Within hybrid DFT (HSE06), the (110) surface of YCrO4F (C2/m) (ending in half a plane of O over half a plane of O and Cr, from the bulk band edges) is found to have an electron affinity of 5.59 eV.

The (11-1) surface of K2AgF4 (P2_1/c, no. 14) (KF termination above F, F, KF and 2 Ag, from the bulk band edges) was studied in DFT (r2SCAN), where its electron affinity equals 4.41 eV.

The (10-12) surface of CsFe3(SeO3)2F6 (P-3m1, no. 164) (F termination above O, from the bulk band edges) was studied in r2SCAN+U, where its electron affinity equals 5.21 eV.

The (001) surface of wolframite-type ScNbO4 (O termination above O and ScNb, from the bulk band edges) was studied in hybrid DFT (HSE06), where its electron affinity equals 3.06 eV.

Within r2SCAN+rVV10, the (011) surface of C2H8Br3CuNO (P-1, no. 2) (Cu termination above OH, from the bulk band edges) is found to have an electron affinity of 5.60 eV.

Within hybrid DFT (HSE06), the (010) surface of AgCuS (Pnma, no. 62) (AgCuS termination above AgCuS, from the bulk band edges) is found to have an electron affinity of 4.37 eV.

Within hybrid DFT (HSE06), the (10-1) surface of Bi3SbTe6 (P2_1/m, no. 11) (Te termination above Bi, from the bulk band edges) is found to have an electron affinity of 4.41 eV.

As measured, SnSe2 (P-3m1) has an electron affinity of 5.18 eV (n-type). Within r2SCAN+rVV10, the (0001) surface of 1T-SnSe2 (P-3m1, no. 164) (Se termination above Sn, from the bulk band edges) is found to have an electron affinity of 5.37 eV.

Within DFT (r2SCAN), the (110) surface of Cu2GaBS4 (I-4, no. 82) (CuBS2 termination above S, from the bulk band edges) is found to have an electron affinity of 3.33 eV.

The (100) surface of Cu2CdSiTe2S2 (C2, no. 5) (a half layer of Cu termination above Te, from the bulk band edges) was studied in hybrid DFT (HSE06), where its electron affinity equals 3.46 eV.

Within r2SCAN+rVV10, the (100) surface of GeSe2 (Fdd2) (ending in half a plane of Ge over Se, from the bulk band edges) is found to have an electron affinity of 4.33 eV.

In experiments on GeTe (R3m), the electron affinity is 4.2 eV (2e+20 carriers per cm³, from Al-Al2O3-GeTe junction, tunnelling). The (11-20) surface of α-GeTe (R3m) (ending in half a plane of GeTe over GeTe, from the bulk band edges) was studied in r2SCAN+rVV10, where its electron affinity equals 4.07 eV.

Within hybrid DFT (HSE06), the (010) surface of K2S3 (Cmc2_1, no. 36) (K termination above K and 2 S, from the bulk band edges) is found to have an electron affinity of 1.32 eV.

Within DFT (r2SCAN), the (01-12) surface of hexagonal elpasolite Cs2NaAlF6 (R-3m, no. 166) (Cs termination above F, from the bulk band edges) is found to have an electron affinity of -1.13 eV.

Within hybrid DFT (HSE06), the (100) surface of ordered Cd0.25Zn0.75Se (Amm2, no. 38) (CdZnSe2 termination above Zn2Se2, from the bulk band edges) is found to have an electron affinity of 4.08 eV.

Within hybrid DFT (HSE06), the (010) surface of arsenopyrite-type RuSbTe (SbTe termination above 2 Ru, from the bulk band edges) is found to have an electron affinity of 4.05 eV.

The (011) surface of weberite Na2NiCrF7 (2 F (out of 3 F) termination above F, from the bulk band edges) was studied in r2SCAN+U, where its electron affinity equals 3.44 eV.

The (010) surface of Sr2GeO4 (P2_1/c, no. 14) (a half layer of Sr termination above O, from the bulk band edges) was studied in hybrid DFT (HSE06), where its electron affinity equals -0.02 eV.

The (111) surface of Ag2CuVTe4 (P-42m, no. 111) (Ag2Cu termination above 3 Te, from the bulk band edges) was studied in hybrid DFT (HSE06), where its electron affinity equals 4.91 eV.

The (001) surface of ordered Mg0.25Zn0.75S (Pm, no. 6) (ZnS termination above ZnS and ZnS, from the bulk band edges) was studied in DFT (r2SCAN), where its electron affinity equals 3.66 eV.

The (10-2) surface of BiScS3 (P2_1/m, no. 11) (S (out of ScS) termination above BiS, Sc (out of ScS) and S, from the bulk band edges) was studied in hybrid DFT (HSE06), where its electron affinity equals 4.53 eV.

The (10-11) surface of ordered AgGa0.5Al0.5O2 (P-3m1, no. 164) (a half layer of Ga termination above O, from the bulk band edges) was studied in hybrid DFT (HSE06), where its electron affinity equals 3.14 eV.

Within hybrid DFT (HSE06), the (112) surface of ordered Cd0.5Zn0.5Se (P-4m2, no. 115) (Se termination above CdZn, from the bulk band edges) is found to have an electron affinity of 4.35 eV.

Within r2SCAN+U, the (11-20) surface of CoGaCr2O6 (R3, no. 146) (O termination above 2 O, from the bulk band edges) is found to have an electron affinity of 4.53 eV.